Calculated properties

crystal  symmetry  system  functional  remark  highest optical phonon frequency at Γ [cm^-1]
TaNb2RuN4  P3m1  -  PBEsol  without LO-TO splitting  633
BeCd3SeTe3  Cm, #8  constrained to the BeZn3SeTe3 lattice  PBEsol  without LO-TO splitting  555
Hf3VAl2C2  P3m1, #156  -  MACE-MPA-0 (machine-learned potential)  without LO-TO splitting  497
Al2BN2P  Imm2, #44  -  PBEsol  without LO-TO splitting  800
L12 Ni3Al  -  +2.4% (110) biaxial strain  HSE06  without LO-TO splitting  327
HfAuGa  F-43m, #216  -  PET-OMat-S (machine-learned potential)  without LO-TO splitting  167
zinc blende CoN  -  -1.5% [110] uniaxial strain  LDA  without LO-TO splitting  673
Hg4SSe2Te  P3m1  -  r2SCAN  without LO-TO splitting  246
Ba2ScO3F  P4/nmm, #129  -0.8% [001] uniaxial strain  r2SCAN  without LO-TO splitting  601
CsZn4BiAs2  P4/mmm, #123  +2% [001] uniaxial strain  LDA  without LO-TO splitting  217
Zn3MoO6  R3, #146  -2% (0001) biaxial strain  r2SCAN  without LO-TO splitting  805
CaScLi2Ga2  P-3m1, #164  +4.5% (0001) biaxial strain  PET-OMat-S (machine-learned potential)  without LO-TO splitting  332
LuScNb2O8  I-4m2, #119  constrained to the LuScV2O8 lattice  PBEsol  without LO-TO splitting  1009
Ba2SrWO6  Fm-3m, #225  constrained to the Ba2CaWO6 lattice  PET-OMat-S (machine-learned potential)  without LO-TO splitting  868
Mg2GeS4  Fd-3m, #227  -  PBEsol  without LO-TO splitting  386
In2Al5As5Bi2  R3m, #160  -  PET-MAD-S 1.6 (machine-learned potential)  without LO-TO splitting  376
Sc2TiGeC  P4/mmm, #123  -  MACE-MPA-0 (machine-learned potential)  without LO-TO splitting  480
Pb3SnSTe3  R3m  -  PET-MAD-S 1.6 (machine-learned potential)  without LO-TO splitting  192
CaPbSO6  P312, #149  -  HSE06  without LO-TO splitting  749
Zr2CoSi2  Immm, #71  -  HSE06  without LO-TO splitting  416
K2TlAsBr6  R3  -  r2SCAN  without LO-TO splitting  159
Ruddlesden-Popper Rb3Cd2Cl7  -  -  vdW-DF2  without LO-TO splitting  236
HfTiZnGa  I-4m2, #119  -  HSE06  without LO-TO splitting  243
Pt2Mo-type VNi2  -  +1.6% (010) biaxial strain  r2SCAN  without LO-TO splitting  272
B3PAsSb  Cm  -1.6% uniaxial strain along [100]  PBEsol  without LO-TO splitting  782
Mg2CdSc6In3  C2/m, #12  -1.2% (100) biaxial strain  PET-MAD-S 1.6 (machine-learned potential)  without LO-TO splitting  282
AlGeTe3  P-31m, #162  -  vdW-DF3-opt2  without LO-TO splitting  283
B2 PdCu  -  -1.5% (111) biaxial strain  LDA  without LO-TO splitting  249
Ba2SrCa  F-43m  -  HSE06  without LO-TO splitting  108
PbMgSSe  R3m, #160  -  PET-MAD-S 1.6 (machine-learned potential)  without LO-TO splitting  230
HfTi2  P6/mmm, #191  constrained to the HfZr2 lattice  vdW-DF3-opt2  without LO-TO splitting  135
CuAuSn  I4/mmm, #139  +4.5% [110] uniaxial strain  PBEsol  without LO-TO splitting  185